Crystal, Space group, System, Method, Remark, Result
the aqueous equilibrium [SiO(OH)3]⁻ + C6H6O2 ⇌ [Si(C6H4O2)(OH)3]⁻ + H2O, -, "ligand, in any protonation state: catecholate", ωB97M-V/SMD//B3LYP-D4 with no outer waters, "not checked against measurements, and ωB97M-V/SMD's mean absolute error on binding constants is 8.1 log units", decimal logarithm of the equilibrium constant K at 25 °C 5.9; ΔG° of reaction at 25 °C -33.4 kJ mol⁻¹
"H-passivated Si(100)-(2×1), each dimer atom bonded to one H", -, "reaction Si-H* + SiH3(NiPr2) → Si-SiH3* + HNiPr2 (ligand exchange on a hydrogen-ended surface), 1.18 nm² cell", transition-state theory on HSE06-D3(BJ)//r2SCAN+rVV10, not checked against measurements, log10 of the rate constant in s⁻¹ from the adsorbed state at 100 °C -0.9; log10 of the rate constant in s⁻¹ from the adsorbed state at 200 °C 1.9; log10 of the rate constant in s⁻¹ from the adsorbed state at 300 °C 3.7; log10 of the rate constant in s⁻¹ from the adsorbed state at 400 °C 4.9
TiCl4 adsorbate on a clean AlN(10-10) substrate, -, "coverage 1.08 per nm², intact", RPBE-D3//r2SCAN+rVV10, "not checked against measurements; partly dissociated, with a bond stretched by over 18%", "electronic adsorption energy ΔE_ads, exothermic negative -4.48 eV"
bare Mo(110) surface, -, "reaction MoO2Cl2 → MoO2Cl* + Cl* at a full inhibitor layer of 1,3-dimethylimidazol-2-ylidene (bound by IMe → C5H7N2* + ½ H2; 2.6 per nm²), 1.54 nm² cell", r2SCAN+rVV10, "an unconfirmed saddle; the inhibitors move aside, over an unknown barrier", "TS Mo···Cl distance, shorter reacting contact 2.52 angstrom; transition-state Mo-Cl distance of the reacting pairs, longer of the two 2.96 angstrom"
"imidazole adsorbed on hydroxylated anatase TiO2(001), with 4.7 terminal OH per nm²", -, "coverage 0.78 per nm², intact", r2SCAN+rVV10, not checked against measurements; the real surface's reconstruction is left out, "electronic adsorption energy ΔE_ads, exothermic negative -1.19 eV"
"tetragonal P42/nmc phase of ZrO2 with Al (12.5% of cation sites) and Ge (6.25% of cation sites), charge-balanced by vacancies on 3.12% of the O sublattice", -, "stress-free, one quasi-random Zr26Al4Ge2O62 cell", PBEsol, "not checked against measurements; the tetragonal cell is distorted, and is tetragonal only on average", "pseudocubic lattice parameter, shortest axis 5.028 angstrom; intermediate edge length of the pseudocubic cell 5.038 angstrom; longest pseudocubic lattice constant 5.165 angstrom"
dipolar dissociation (DD) channel e⁻ + MnO(OH) → [OH]⁻ + [MnO]⁺ + e⁻ (gas phase), -, -, r2SCAN-D4//ωB97X-D3(BJ), not checked against measurements, thermodynamic threshold energy at 0 K 10.78 eV
gaseous PbBr⁻, -, "triplet, anion of: lead monobromide", r2SCAN-D4//ωB97X-D3(BJ), "the singlet is spin-contaminated, so the true gap is probably about twice this", electronic energy difference (singlet minus triplet) 0.22 eV
HF on the siloxane-terminated α-quartz SiO2(0001) surface, -, "coverage 0.70 per nm², intact", rev-vdW-DF2//r2SCAN+rVV10, not checked against measurements, "electronic adsorption energy ΔE_ads, exothermic negative -0.22 eV"
the reaction cyclo[CCH2CH2CHCHCH2CH2CH]* → cyclo[CCH2CHCHCHCH2CH2CH]* + H* on Si-terminated IrSi(011) (axes b < a < c), -, -, rev-vdW-DF2, -, "breaking C-H bond distance at the TS 1.23 angstrom; ν‡ (magnitude of the imaginary frequency, fixed slab) 84 1/cm; net Bader charge of the adsorbate at the transition state -0.73 e; zero-point energy contribution to the forward activation barrier -0.09 eV"
bare TiN(100) slab, -, "reaction SiMe3(NMe2) → SiMe3* + NMe2* (SiMe3(NMe2) = (dimethylamino)trimethylsilane), 1.16 nm² cell, gas at 10 Pa", transition-state theory on rev-vdW-DF2//r2SCAN+rVV10, this method missed its lab check on sticking probabilities; with estimated vibrations, log10(k/s⁻¹) from the adsorbed state at 250 °C 1.3
fragmentation of gaseous SiHCl2I⁺ to SiHCl2⁺ and a neutral I atom, -, -, ωB97M-V//ωB97X-D3(BJ), not checked against measurements, dissociation energy at 0 K 1.12 eV
pristine TiN(100) compared to amorphous Si3N4 bearing NH2 (4.3 nm⁻²) and NH (4.3 nm⁻²), -, "initial uptake of tricarbonyl(2,3-dimethylbutadiene)ruthenium after the inhibitor acetylacetone (enol) (100 Pa; a layer with a one-molecule gap in each cell wherever it stays), precursor at 10 Pa", transition-state theory on rev-vdW-DF2//r2SCAN+rVV10 (no better than guessing on published processes), "this method missed its lab check on sticking probabilities; first steps on ideal surfaces, not a film's selectivity; one patch of a glass that a learned potential made; the slab has a lower form; this approach missed its lab check on selectivity; uptake on TiN(100) may be too low", decimal log of the ratio of uptake rates on TiN(100) and on Si3N4 at 150 °C -3.5
TaSi2, No. 180, "antisite mixing between the sublattices, long-range order parameter 0.50, where 1 is ordered and 0 random, atoms at rest, averaged over directions", LDA + Kubo-Greenwood on PBEsol geometries, "not checked against measurements; the lattice partly rebuilt itself on relaxing; a cell changed shape, which a film might not allow", residual resistivity ρ_0 164 μΩ-cm
electron-impact dissociative attachment of IrH(PF3)3 gas forming Ir(PF3)3 and H⁻, -, -, PBE0-D3(BJ)//ωB97X-D3(BJ), not checked against measurements, thermodynamic threshold energy at 0 K 2.82 eV
γ-TiCu, P4/nmm, r2SCAN structure, LAK + Boltzmann transport with a constant mean free path, the same calculation in r2SCAN missed its lab check; a component's sign depends on the scattering that is assumed, "normal Hall coefficient at 295 K (low field along a, negative for n-type conduction) 1.16 ×10⁻¹⁰ m³/C; low-field ordinary Hall coefficient R_H at 295 K for B ∥ c 0.643 ×10⁻¹⁰ m³/C; orientationally averaged weak-field ordinary Hall coefficient at 295 K 0.990 ×10⁻¹⁰ m³/C"
product complex of the gas-phase protolysis Ti(N(CH3)2)4 + N2H4 → Ti(N(CH3)2)3(NH2NH) + HN(CH3)2, -, singlet, PW6B95-D3(BJ)//ωB97X-D3(BJ), not checked against measurements, enthalpy relative to the separated reactants at 298 K -42.8 kJ mol⁻¹
rutile TiO2, -, "(110) film clamped to the lattice of WO2, space group Imma, the ideal rutile cell's axes a ≤ b", r2SCAN+rVV10, not checked against measurements, a-axis length 4.763 angstrom; unit-cell dimension b 4.763 angstrom; lattice constant c 2.772 angstrom; cell volume per formula unit 31.39 Å^3; largest absolute difference between a cell angle and 90° 3.0 deg
a-InGaZnO (In:Ga:Zn = 1:3:6), -, "Ga atom (bonded to 3 O; to 4 O without the defect; 1.26 Å from the defect) at an O vacancy holding one H (charge -1; as H on metal; the missing O was bonded to 2 Ga and 2 Zn; nearest metals Ga at 1.3 Å, Zn at 1.8 Å, Zn at 2.0 Å, Zn at 3.1 Å and Ga at 3.6 Å)", HSE06 on r2SCAN geometries, "such values missed their lab check; a learned potential made the glass; metals trap two of the electrons, and in HSE06 such forms are almost never as stable as charge +1; includes a lasting rearrangement of the glass", ⁷¹Ga NMR quadrupolar coupling parameter C_Q -32.3 MHz
amorphous In-Ga-Zn oxide (In:Ga:Zn = 3:1:1), -, "In atom (neighbours O at 2.10, 2.11, 2.28 and 2.29 Å; nearest metal Ga at 3.21 Å; 2.12 Å from the defect) with the most spin in its sphere at an O vacancy (charge +1; the missing O was bonded to 4 In; nearest metals In at 2.1 Å, In at 2.2 Å, In at 2.6 Å, In at 2.6 Å and In at 3.7 Å)", r²SCAN, a learned potential made the glass; it may ionize in a larger cell; this form is never the stable one in HSE06, atomic s spin population ρ_s in the PAW sphere 0.073 electrons; spin-up minus spin-down p occupancy of the atom's PAW sphere 0.042 electrons; l = 2 spin population in the atom's PAW augmentation sphere 0.008 electrons
(111) twin boundary in monoclinic HfO2, -, -, PBEsol, not checked against measurements, work of separation (W_sep) 1.75 J/m2
zinc-blende BP, No. 216, "oxygen atom occupying a phosphorus lattice site (O_P), charge +1, no free-carrier scattering, 1e20 defects/cm³", r2SCAN + T-matrix and Boltzmann transport, this method missed its lab check on dopants that give free carriers, average defect scattering rate of 1.5 THz phonons from the force-constant difference alone 0.098 ns⁻¹; average defect scattering rate of 2 THz phonons from the force-constant difference alone 0.32 ns⁻¹; average defect scattering rate of 3 THz phonons from the force-constant difference alone 1.8 ns⁻¹; average defect scattering rate of 4 THz phonons from the force-constant difference alone 7.2 ns⁻¹; average defect scattering rate of 6 THz phonons from the force-constant difference alone 100 ns⁻¹; average defect scattering rate of 8 THz phonons from the force-constant difference alone 89 ns⁻¹
ZnInGaO4, No. 160, "erbium atom occupying a zinc lattice site (Er_Zn), ordered model, charge +1, no free-carrier scattering, 1e20 defects/cm³, averaged over directions", HSE06 (partly with r2SCAN force constants) + T-matrix and Boltzmann transport, "the same calculation in r2SCAN missed its lab check on dopants that give free carriers; the defect's scattering is probably a little low; the real, disordered material conducts heat much less well", lattice thermal conductivity (LTC) at T = 200 K 29.4 W/(m·K); lattice thermal conductivity (LTC) at T = 400 K 14.0 W/(m·K); lattice thermal conductivity (LTC) at T = 600 K 9.33 W/(m·K)
"polar orthorhombic (Pca21) ZrO2 with Y on 6.25% of the cation sites and compensating vacancies on 1.56% of the O sites, with the dopants filling adjacent cation planes in turn, normal to the polar phase's c axis", -, "stress-free, Zr30Y2O63 cell", r2SCAN+rVV10, -, mean Bader net atomic charge on yttrium 2.24 e; mean Bader net atomic charge on zirconium 2.69 e; mean Bader net atomic charge on oxygen -1.35 e
reaction PdOBr(g) → PdBr(g) + O(g), -, -, ωB97M-V//ωB97X-D3(BJ), "not checked against measurements; unsure, as CCSD(T) disagrees", D_0 2.14 eV
gas-phase reaction WH2Cp2 → WH2Cp + Cp, -, -, RPBE//PBE0-D3(BJ), not checked against measurements; a ground state's spin is unsure, molar enthalpy of reaction at 298 K 452.2 kJ mol⁻¹
SrNi4Sn2, I4/mcm, r2SCAN structure, r2SCAN + Boltzmann transport with a constant mean free path, "this method missed its lab check; the bands' parts of the mean Hall coefficient nearly cancel, so unequal scattering could change even its sign", apparent carrier concentration from the magnitude of the mean Hall coefficient at 295 K 6.27 ×10²² cm⁻³; ratio of Hall mobility to mean free path (in nm) at 295 K 0.669 cm²/Vs
Cu, No. 225, "pair of substitutional titanium (replacing copper) and interstitial carbon atoms, 108-site supercell, 4.08 Å apart, sharing 1 host neighbour, C beside 6 Cu", r²SCAN, -, V_rel(pair) − ΣV_rel(isolated defects) 0.3 Å^3; max. displacement of a matrix atom 0.15 angstrom; net Bader charge of titanium 1.39 e; closest Ti-Cu contact 2.54 angstrom; displacement of Ti from the ideal lattice site 0.03 angstrom; net Bader charge of carbon -0.94 e
nucleophilic attack by F⁻(aq) on the SiON model cluster Si(OSiH3)(NH2)2-NHSiH3 with rupture of the Si–N bond, -, "3 further explicit waters, etchant at 1 mol/L, associative path", r2SCAN-D4/SMD//B3LYP-D4, this method missed its lab check, "Gibbs energy change ΔG for forming the prereaction complex from the separated reactants at 25 °C 19.8 kJ mol⁻¹; G_rel of the 1st TS (forming Si–F bond, 25 °C, zero at separated reactants) 46.2 kJ mol⁻¹; free energy of intermediate 1 (adduct) at 25 °C with respect to the separated reactants 20.7 kJ mol⁻¹; Gibbs energy ΔG of the 2nd intermediate (addition complex) relative to the infinitely separated reactants at 25 °C 60.3 kJ mol⁻¹; Gibbs free energy change from the isolated reactants to transition state 3 (silicon–nitrogen bond scission) at 25 °C 68.2 kJ mol⁻¹; ΔG_PC relative to isolated reactants (T = 25 °C) 0.5 kJ mol⁻¹"
amorphous SiO2 network averaging 1/6 OH group per Si atom (model stoichiometry Si36O75H6), -, "one triplet O2 molecule, at one cell's lowest site, centred 3.2 Å from the nearest atom of the undisturbed glass, closest contact O to O 3.13 Å, at rest", r2SCAN+rVV10, the glass is a bond-switching model; the search can miss sites where the gas takes an electron or reacts, net charge of the molecule from Bader analysis -0.01 e; guest-to-free-molecule spin moment ratio 0.99; length of the intramolecular bond (r_intra) 1.225 angstrom; Δr_max of the host atoms 0.03 angstrom; glass strain energy 0.00 eV
tantalum ad-atom on a single freestanding sheet of 2H-phase WSe2, -, -, HSE06, -, most stable charge state for E_F at midgap 0.00 e; highest accessible stable charge state q 1 e; most negative stable charge state -1 e
180° DW on (010) in o-ZrO2 (Pca21), -, "with the tetragonal pattern kept and the polar layers in register, strained across the polar axis by +1.5% along a and 0% along b", LDA on r2SCAN+rVV10 geometries, not checked against measurements, "wall energy 354.8 mJ/m²; rigid-wall hopping barrier for one step, O staying in its cation tetrahedron 15.5 mJ/m²"